| crystal | symmetry | system | theory | remark | result |
|---|---|---|---|---|---|
| Pb3Mg3S2Se4 | Cm, monoclinic | - | PBEsol | - | hole eff. mass (directional harmonic avg.) 0.536 m_0 |
| RbTaBr6 | R-3m, rhombohedral | - | r2SCAN | doubtful: two programs disagree under PBEsol | hole eff. mass (directional harmonic avg.) 1.395 m_0 |
| Ga2Al5Sb7 | R3m, rhombohedral | - | r2SCAN | - | hole eff. mass (directional harmonic avg.) 0.161 m_0 |
| zircon-type ScPO4 | - | +1.6% uniaxial strain parallel to [100] | PBEsol | - | hole eff. mass (directional harmonic avg.) 2.431 m_0; ΔE vs. the undeformed cell 1.764 meV/atom; uniaxial stress (tension positive) 3.716 GPa |
| PbSnS2 | Amm2, orthorhombic | +2% equibiaxial strain in (001) | TASK | - | hole eff. mass (directional harmonic avg.) 0.254 m_0 |
| CsHgN3O6 | R3, rhombohedral | -3% equibiaxial strain in (0001) | r2SCAN | doubtful | hole eff. mass (directional harmonic avg.) 1.317 m_0 |
| Sr2BiSbO6 | R-3, rhombohedral | - | PBEsol | - | hole eff. mass (directional harmonic avg.) 1.167 m_0; median optical transition energy E_med 6.555 eV |
| Zr3SSe5 | Cm, monoclinic | - | rev-vdW-DF2 | doubtful: the gap is so narrow that the bands may be inverted | hole eff. mass (directional harmonic avg.) 0.325 m_0 |
| XeF4 | I4/m | - | r2SCAN+D3(BJ) | - | hole eff. mass (directional harmonic avg.) 3.029 m_0 |
| Xe | Im-3m, cubic | - | r2SCAN+D3(BJ) | doubtful | hole eff. mass (directional harmonic avg.) 1.599 m_0 |
| H8Zn3P2O12 | P21/c | - | PBEsol | doubtful | hole eff. mass (directional harmonic avg.) 5.018 m_0 |
| C10H6S2 | P-1, triclinic | - | r2SCAN+rVV10+SOC | doubtful | hole eff. mass (directional harmonic avg.) 3.242 m_0 |